Calculated properties

With r²SCAN, we obtain for PbTcO4Cl (Pmn2_1, no. 31) an atomic volume of 17.3 Å^3/atom. Calculations on FeRu4Ga3 (P4/mmm, no. 123) with r²SCAN yield an atomic volume of 13.3 Å^3/atom. With r²SCAN, we obtain for Cu2RhSe4 (P2/m) an atomic volume of 19.1 Å^3/atom. With r2SCAN+rVV10, we obtain for C16H6F4N4 (P2_1/c, no. 14) an atomic volume of 10.4 Å^3/atom. Calculations on Fe2Pt8Cu (C2/m) with r²SCAN yield an atomic volume of 14.6 Å^3/atom. With r²SCAN, we obtain for V4MoRu3 (Pmmm, no. 47) an atomic volume of 13.6 Å^3/atom. Calculations on Sc2Nb4Al3C3 (C2/c, no. 15) with r²SCAN yield an atomic volume of 15.4 Å^3/atom. Calculations on NbTcS4 (Pm, no. 6) with r2SCAN+rVV10 yield an atomic volume of 18.3 Å^3/atom. Calculations on Sr3Cu (Pnma, no. 62) with r²SCAN yield an atomic volume of 41.3 Å^3/atom. With r²SCAN, we obtain for VNi5Rh2 (Pbam) an atomic volume of 11.7 Å^3/atom. Calculations on Ca2Mn2C2N (C2/m, no. 12) with r²SCAN yield an atomic volume of 13.0 Å^3/atom. With r²SCAN, we obtain for FePd5Au2 (I4/mmm, no. 139) an atomic volume of 15.3 Å^3/atom. With r²SCAN, we obtain for ordered Hf1.5Ti1.5In (Immm, no. 71) an atomic volume of 20.3 Å^3/atom. Calculations on SrIrGa4 (Cmcm, no. 63) with r²SCAN yield an atomic volume of 19.5 Å^3/atom. Calculations on LaIn2GaI6 (R3, no. 146) with r2SCAN+rVV10 yield an atomic volume of 44.2 Å^3/atom. With r²SCAN, we obtain for Mn2MoAl (P4/mmm, no. 123) an atomic volume of 14.6 Å^3/atom.